DFT results

[DFT-PBEsol] Mn3FePt5Ni7 (P2): near-Fermi-level density of states (DOS, window half-width ≈ 0.4 eV) = 0.868 states/eV per atom, spin polarization near the Fermi level = 2.26 %, highest spin moment of any atom = 3.367 μB, mixing energy relative to Fe4Pt5Ni7 and Mn4Pt5Ni7 in the Cmm2 structure = -6.362 meV per atom